Si–N bond cleavage by HF at SiF2-NH in the SiF2NH(SiH2NH)2 ring (silicon nitride cluster model) in aqueous solution, 3 further explicit waters, etchant at 1 mol/L, associative path by ωB97M-V/SMD//B3LYP-D4 (remark: this method missed its lab check) -> Gibbs energy of the third reaction intermediate (adduct) minus the summed Gibbs energies of the individual reactants at 25 °C -9.3 kJ mol⁻¹, free energy of the Si–N bond-breaking transition state TS4 relative to the isolated reactants at 25 °C 0.1 kJ mol⁻¹, relative free energy of the product complex (PC) at 25 °C, with the sum of the isolated reactants set to zero -64.9 kJ mol⁻¹
the gas-phase reaction CdMe2 + H2O → CdMe(OH) + CH4 by transition-state theory on PBE0-D3(BJ) (remark: not checked against measurements; the barrier from the reactants' complex may be much higher) -> log10 of the pseudo-first-order rate coefficient (s⁻¹) at 200 °C under 100 Pa of the co-reactant -4.8, log10 of the pseudo-first-order rate coefficient (s⁻¹) at 300 °C under 100 Pa of the co-reactant -3.2, log10 of the pseudo-first-order rate coefficient (s⁻¹) at 400 °C under 100 Pa of the co-reactant -2.1